Calculated properties

PtPd<sub>3</sub>Sr<sub>4</sub>As<sub>4</sub> (C2) by rSCAN (remark: doubtful: it includes the strain energy of another functional's geometry) -> energy of mixing from SrPtAs and SrPdAs in the I41md structure -1.666 meV/atom